When Cd2HgZn3S6 (P3m1) is calculated with HSE, the V/N is 22.7 Å³ per atom.
We ran HSE on rhombohedral InAl6N7 (R3m) (under uniaxial strain of +1% in the [0001] direction) and found that its computed band-gap energy is 2.42 eV.
When SrCu2SiS3Se (P1) is calculated with r²SCAN (remark: without LO-TO splitting), the ω_max(Γ) is 511 cm^-1.
We ran BEEF-vdW on hexagonal Hf2ZnC (P6_3/mmc) and found that its V/N is 16.6 Å³ per atom.